{"formula": "TlGaPAs", "sg": "P3m1", "case": "ε_[0001] = -2%, uniaxial", "xc": "DFT-PBEsol", "energy relative to the unstrained cell [meV/atom]": 3.752, "uniaxial stress, positive in tension [GPa]": -2.346}